First-principles data

Calculations on bare tetragonal W2N(001), of the β-Mo2N type with rev-vdW-DF2 (remark: the surface is metastable, as it has a lower form) yield a d-band centre of top-layer W relative to the Fermi level of -0.22 eV.